Simulation summary

Compound; System; Method; Remark; Result
reaction of NH2OH, via its O atom, with the TiO2 cluster model Ti(OH)3-OTi(OH)3 that breaks the Ti–O bond in aqueous solution; 3 more waters included explicitly, 1 mol dm⁻³ etchant, proceeds directly with no adduct; ωB97M-V/SMD//B3LYP-D4; "this method missed its lab check; rough, as its top isn't a saddle; a lower path may exist; the metal has fewer neighbors than in many solids, so may react far more easily than its film; the metal may hold too few waters; ωB97M-V's barriers on metals are below measured ones; forms with a further bridge, which can be much lower, were left out"; "free energy of activation ΔG_act (25 °C, max. rise from reactants or any prior minimum, even off-path) 41.9 kJ/mol; log10(k_Eyring/s⁻¹) per bond at 25 °C with 1 mol/L etchant 5.5"
the aqueous cleavage of the Zr-N bond of ZrF3-NHZr(OH)3 (a cluster model of the oxidised surface of a nitride of Zr) by HF with H3O⁺; 3 further explicit waters, etchant at 1 mol/L, its parts already together, a path on which the metal first binds the new group; r2SCAN-D4/SMD//B3LYP-D4; "this method missed its lab check; the metal has fewer neighbors than in many solids, so may react far more easily than its film; the metal may hold too few waters; ωB97M-V's barriers on metals are below measured ones; forms with a further bridge, which can be much lower, were left out"; "Gibbs free energy barrier at 25 °C (largest rise from the reactants or any preceding minimum) 60.8 kJ/mol; lg(k/s⁻¹) per bond from Eyring theory at 25 °C and c(preassociated etchant) = 1 mol/L 2.1"
the aqueous cleavage of the Si-O bond of Si(OCH2CH3)3-OCH2CH3 by water; 3 further explicit waters, in pure water, associative path; ωB97M-V/SMD//B3LYP-D4; this method missed its lab check; "Gibbs free energy barrier at 25 °C (largest rise from the reactants or any preceding minimum) 101.2 kJ/mol; log10 of the per-bond transition state theory rate in s⁻¹ at 25 °C in pure H2O -4.9"
Al-O bond breaking by F⁻(aq) in Al2O3 modeled as an AlF2(H2O)-OAl(OH)2(H2O) cluster; 3 additional explicit H₂O, etchant at 1 mol L⁻¹, path starting with binding of the new group at the metal center; ωB97M-V/C-PCM//B3LYP-D4; "this method missed its lab check; the metal has fewer neighbors than in many solids, so may react far more easily than its film; the metal may hold too few waters; ωB97M-V's barriers on metals are below measured ones; forms with a further bridge, which can be much lower, were left out"; "Gibbs free energy barrier at 25 °C (largest rise from the reactants or any preceding minimum) 38.6 kJ/mol; log10(k_Eyring/s⁻¹) per bond at 25 °C with 1 mol/L etchant 6.0"
aqueous-phase Si–C scission by HF in the Si(OH)3-CH2CH2SiH3 cluster model of SiC or SiCO; 3 further explicit waters, etchant at 1 mol/L, a second alternative to the lowest path found, dissociative path; PBE0-D3(BJ)/SMD//B3LYP-D4; this method missed its lab check; Gibbs free energy barrier at 25 °C (largest rise from the reactants or any preceding minimum) 172.6 kJ/mol
Ge(OH)3-OSi(OH)3 + H2O (aqueous Ge–O cleavage, SiGe oxide cluster model); neat H₂O, 3 added explicit H₂O, associative route other than the lowest-lying one located; ωB97M-V/C-PCM//B3LYP-D4; this method missed its lab check; Gibbs free energy barrier at 25 °C (largest rise from the reactants or any preceding minimum) 56.6 kJ/mol
the aqueous oxidation of the Si-C bond of Si(OH)3-CH3 (a cluster model of a low-k organosilicate) by H2SO5; 3 further explicit waters, etchant at 1 mol/L, its parts already together, multistep oxidation; r2SCAN-D4/SMD//B3LYP-D4; this method missed its lab check; "Gibbs free energy barrier at 25 °C (largest rise from the reactants or any preceding minimum) 101.8 kJ/mol; lg(k/s⁻¹) per bond from Eyring theory at 25 °C and c(preassociated etchant) = 1 mol/L -5.0"
oxidation of the Si–H bond in Si(OH)F2-H by peracetic acid in aqueous solution; alternative path (not the lowest found) via multi-step oxidation, 3 extra explicit waters, 1 M etchant; PBE0-D3(BJ)/SMD//B3LYP-D4; this method missed its lab check; Gibbs free energy barrier at 25 °C (largest rise from the reactants or any preceding minimum) 62.5 kJ/mol
the aqueous cleavage of the In-N bond of InCl2(H2O)-NH2 (a cluster model of InN) by acid hydrolysis with H3O⁺; 3 further explicit waters, etchant at 1 mol/L, hydrolysis; LC-ωPBE-D3(BJ)/SMD//B3LYP-D4; "this method missed its lab check; the metal has fewer neighbors than in many solids, so may react far more easily than its film; the metal may hold too few waters; ωB97M-V's barriers on metals are below measured ones"; "Gibbs free energy barrier at 25 °C (largest rise from the reactants or any preceding minimum) 63.5 kJ/mol; log10(k_Eyring/s⁻¹) per bond at 25 °C with 1 mol/L etchant 1.7"
Si–O bond cleavage by aqueous F⁻ in SiF3-OGe(OH)3 (a cluster model of SiGe oxide); associative attack at 1 molar etchant, with 3 more water molecules included explicitly; LC-ωPBE-D3(BJ)/SMD//B3LYP-D4; this method missed its lab check; "Gibbs free energy barrier at 25 °C (largest rise from the reactants or any preceding minimum) 35.6 kJ/mol; log10(k_Eyring/s⁻¹) per bond at 25 °C with 1 mol/L etchant 6.6"
aqueous reaction between the F⁻ anion and Si(OH)3-CH2CH2SiH3 (a cluster analogue of SiC or SiCO) that breaks the Si–C linkage; associative attack at 1 molar etchant, with 3 more water molecules included explicitly; r2SCAN-D4/SMD//B3LYP-D4; this method missed its lab check; "Gibbs free energy barrier at 25 °C (largest rise from the reactants or any preceding minimum) 148.5 kJ/mol; log10(k_Eyring/s⁻¹) per bond at 25 °C with 1 mol/L etchant -13.2"
Si-O bond-breaking reaction of water with the borosilicate glass model Si(OH)3-OB(OH)2 in aqueous solution (aided by H3PO4); explicit solvation by 3 further H2O, 1 mol dm⁻³ etchant, associative mechanism as an alternative to the lowest route found; LC-ωPBE-D3(BJ)/SMD//B3LYP-D4; this method missed its lab check; Gibbs free energy barrier at 25 °C (largest rise from the reactants or any preceding minimum) 76.2 kJ/mol
cleavage of the Si–Br bond by water, assisted by NH3, in the Si(SiH3)3–Br cluster model of halogen-etched silicon in aqueous solution; explicit solvation by 3 further H2O, 1 mol dm⁻³ etchant, associative mechanism as an alternative to the lowest route found; ωB97M-V/SMD//B3LYP-D4; "this method missed its lab check; rough, as a constrained structure stands in for a saddle"; Gibbs free energy barrier at 25 °C (largest rise from the reactants or any preceding minimum) 30.0 kJ/mol
Ta–O bond cleavage in TaO(OH)2-OTaO(OH)2 (a cluster model of Ta2O5) by H2O2 in aqueous solution with the reagent's O–O bond left intact; alternative path (not the lowest found) with the incoming ligand adding to the metal first, 3 extra explicit waters, 1 M etchant; ωB97M-V/SMD//B3LYP-D4; "this method missed its lab check; the metal has fewer neighbors than in many solids, so may react far more easily than its film; the metal may hold too few waters; ωB97M-V's barriers on metals are below measured ones; forms with a further bridge, which can be much lower, were left out"; Gibbs free energy barrier at 25 °C (largest rise from the reactants or any preceding minimum) 70.1 kJ/mol
Si–O cleavage reaction Si(CH3)3–OSiH3 + 2 HF in water (cluster model of low-k OSG); 3 additional explicit water molecules, 1 M preassociated etchant, direct pathway without adduct formation; ωB97M-V/SMD//B3LYP-D4; this method missed its lab check; "Gibbs free energy barrier at 25 °C (largest rise from the reactants or any preceding minimum) 88.3 kJ/mol; lg(k/s⁻¹) per bond from Eyring theory at 25 °C and c(preassociated etchant) = 1 mol/L -2.7"
Ge-Si bond breaking by H2O in the water-solvated GeH(SiH3)(OH)-SiH3 cluster model of SiGe; extra explicit H2O: 3, medium: pure water, mechanism: direct with no adduct; PBE0-D3(BJ)/SMD//B3LYP-D4; "this method missed its lab check; ωB97M-V's barriers for Ge and SiGe are far above those from measured etch rates"; "Gibbs free energy barrier at 25 °C (largest rise from the reactants or any preceding minimum) 160.8 kJ/mol; log10 of the per-bond transition state theory rate in s⁻¹ at 25 °C in pure H2O -15.4"
Si-Si bond cleavage by aqueous HF in the SiH(GeH3)2-SiH3 cluster model of SiGe; 3 more waters included explicitly, 1 mol dm⁻³ etchant, proceeds directly with no adduct; PBE0-D3(BJ)/SMD//B3LYP-D4; this method missed its lab check; "Gibbs free energy barrier at 25 °C (largest rise from the reactants or any preceding minimum) 126.4 kJ/mol; log10(k_Eyring/s⁻¹) per bond at 25 °C with 1 mol/L etchant -9.4"
the aqueous cleavage of the Si-H bond of SiH-H on an edge of a ten-atom cage cut from silicon and capped with H, as on a (100) face (a cluster model of silicon) by water; 3 further explicit waters, in pure water, direct path with no adduct; PBE0-D3(BJ)/SMD//B3LYP-D4; this method missed its lab check; "Gibbs free energy barrier at 25 °C (largest rise from the reactants or any preceding minimum) 119.8 kJ/mol; log10 of the per-bond transition state theory rate in s⁻¹ at 25 °C in pure H2O -8.2"
the aqueous cleavage of the Si-Si bond of SiF-Si at a corner of a ten-atom cage cut from silicon and capped with H, as on a (111) face (a cluster model of silicon) by HF2⁻; 3 further explicit waters, etchant at 1 mol/L, associative path; PBE0-D3(BJ)/SMD//B3LYP-D4; this method missed its lab check; "Gibbs free energy barrier at 25 °C (largest rise from the reactants or any preceding minimum) 89.5 kJ/mol; log10(k_Eyring/s⁻¹) per bond at 25 °C with 1 mol/L etchant -2.9"
aqueous cleavage of the Si-O bond of Si(OSiH3)2(SiH3)-OSiH3 (a cluster model of silicon's native oxide) by acid hydrolysis with H3O⁺; associative attack at 1 molar etchant, with 3 more water molecules included explicitly; r2SCAN-D4/SMD//B3LYP-D4; "this method missed its lab check; probably too high, as the hydronium must stay beside the bond"; "Gibbs free energy barrier at 25 °C (largest rise from the reactants or any preceding minimum) 96.9 kJ/mol; log10(k_Eyring/s⁻¹) per bond at 25 °C with 1 mol/L etchant -4.2"
water attack on a Si(OH)3-CH(SiH3)2 cluster representing SiC or SiCO with Si–C bond rupture in aqueous medium; direct reaction in pure water with no adduct, 3 more waters included explicitly, alternative to the lowest route found; r2SCAN-D4/SMD//B3LYP-D4; this method missed its lab check; Gibbs free energy barrier at 25 °C (largest rise from the reactants or any preceding minimum) 137.3 kJ/mol
aqueous-phase Ge–O bond scission in the GeO2 cluster model Ge(OH)3-OGe(OH)3 by CH3COOH; associative attack at 1 molar etchant, with 3 more water molecules included explicitly; LC-ωPBE-D3(BJ)/SMD//B3LYP-D4; this method missed its lab check; "Gibbs free energy barrier at 25 °C (largest rise from the reactants or any preceding minimum) 50.4 kJ/mol; log10(k_Eyring/s⁻¹) per bond at 25 °C with 1 mol/L etchant 4.0"
aqueous cleavage of the Si-N bond of Si(SiH3)(NH2)2-NHSiH3 (a cluster model of silicon-rich nitride) by HF with H3O⁺; 1 M pre-complexed etchant, +3 explicit H2O, associative route; r2SCAN-D4/SMD//B3LYP-D4; "this method missed its lab check; probably overstates the barrier, as another protonated group would leave first; ωB97M-V's Si-N barriers are far below those from measured etch rates"; "Gibbs free energy barrier at 25 °C (largest rise from the reactants or any preceding minimum) 32.2 kJ/mol; lg(k/s⁻¹) per bond from Eyring theory at 25 °C and c(preassociated etchant) = 1 mol/L 7.1"
Si–N bond cleavage by F⁻ in the silicon nitride cluster model Si(OH)3-NH2 in aqueous solution; associative attack at 1 molar etchant, with 4 more water molecules included explicitly; r2SCAN-D4/SMD//B3LYP-D4; "this method missed its lab check; ωB97M-V's Si-N barriers are far below those from measured etch rates"; "Gibbs free energy barrier at 25 °C (largest rise from the reactants or any preceding minimum) 36.5 kJ/mol; log10(k_Eyring/s⁻¹) per bond at 25 °C with 1 mol/L etchant 6.4"